DFT results

the first transition state in the aqueous oxidation of the Ge-Sn bond of Ge(OH)3-SnH3 (a cluster model of GeSn) by peracetic acid, 3 further explicit waters, etchant at 1 mol/L, multistep oxidation; at this point: Ge-O forms by ωB97M-V/SMD//B3LYP-D4 (remark: a structure keeps a stray imaginary mode) => Ge-Sn Wiberg bond order (bond to the leaving group) 0.85, intrinsic atomic orbital charge on the central Ge 1.24 e, intrinsic atomic orbital charge on the leaving Sn 0.61 e, Ge-O Wiberg bond order (forming bond) 0.05